DFT-r2SCAN predicts that CoMg14Ge13O42 in #146 has a largest local spin magnetic moment μ_spin of 3.228 μB. PBEsol+SOC predicts that Li2RuBr6 in R-3 has a largest local spin magnetic moment μ_spin of 1.293 μB and a magnitude of the largest atomic orbital magnetic moment of 0.270 μB. DFT-r2SCAN gives a Ta atom occupying a Ni lattice site (Ta(Ni)) (site 1 of 2) in α-nickel molybdate (1 out of 4) a largest local spin magnetic moment μ_spin of 1.669 μB. HISS predicts that the (001) surface plane of Bi2RuNaO6 in #14 (12.0 Å thick) (remark: not the ground state) has a largest local spin magnetic moment μ_spin of 1.921 μB. DFT-PBEsol predicts that the (110) surface of Y2NiF8 in C2/m (16.5 Å film) has a largest local spin magnetic moment μ_spin of 1.676 μB. DFT-HSE06 gives holmium oxyfluoride in #166 a largest local spin magnetic moment μ_spin of 3.951 μB. r²SCAN+rVV10 gives the (11-20) surface of Cr2InCl6 in P-31m (12.4 Å film) a largest local spin magnetic moment μ_spin of 3.497 μB. DFT-PBEsol gives a slab model of the (010) surface of OsMgO4 (~13 Å thick ({110} of the parent tetragonal lattice), outermost O replaced by Se) (remark: doubtful: the result may have an error that comes from the set-up or the analysis) a largest local spin magnetic moment μ_spin of 0.700 μB. DFT-HSE06 gives an Ag atom occupying a Cd lattice site (Ag(Cd)) (next to 4 S) in Cd3Mg2S4Te in #119 (1 out of 15) a largest local spin magnetic moment μ_spin of 0.141 μB. r²SCAN+rVV10 predicts that the (11-20) surface plane of NiLaO6I in #149 (7.8 Å thick) has a largest local spin magnetic moment μ_spin of 0.869 μB. BLYP predicts that a F atom occupying an O lattice site (F(O)) (site 2 of 4) in JBW zeolite silica (1 out of 24) (remark: doubtful: the cell's symmetry or starting geometry may have kept it from a lower structure) has a largest local spin magnetic moment μ_spin of 0.131 μB. HLE17 predicts that a neutral missing Li atom (v(Li)) in InLiFr2Cl6 in #225 (cell size N_atoms = 40) has a largest local spin magnetic moment μ_spin of 0.047 μB.